Computed values

## CoPdNi [P3m1], Mn(Ni) defect, 11.1% Mn substitution
PBEsol results
lattice parameter a: 2.594 angstrom
c-axis lattice parameter: 6.218 angstrom
⟨d⟩ from the doped site to its 12 NNs: 2.574 angstrom
ΔV/V (per-atom volumes): 0.592 %

## MoVS2Se2 [P-6m2], Cl substituting for S, 12.5% Cl
PBE+D3(BJ) results
lattice parameter a: 3.209 angstrom
c-axis lattice parameter: 12.17 angstrom
⟨d⟩ from the doped site to its 3 NNs: 2.443 angstrom
ΔV/V (per-atom volumes): 0.783 %